Crystal; Symmetry; System; Theory; Result; observed
WMoS2Se2; #156; chlorine substitutional on selenium (site 1 of 4), 25% Cl; PBE+D3(BJ); calculated gap between the highest occupied and lowest unoccupied levels 0.000 eV; -
InGaO3; #194; zinc substitutional on gallium, 1 in 6; HSEsol; "calculated largest eigenvalue gap in the neighborhood of the Fermi level 1.981 eV; calculated gap between the highest occupied and lowest unoccupied levels 0.703 eV; cell spin magnetic moment 1 μ_B; highest spin magnetic moment among all atomic sites 0.230 μ_B"; undoped InGaO3 (β-Ga2O3 type, C2/m): band gap 3.3 eV (approximate)